formula & theory & threshold electron energy for displacement [keV] \\
\hline
Hg knocked out of GaP at −2.5% strain & PBEsol Born-Oppenheimer dynamics with relativistic knock-on kinematics & 436 \\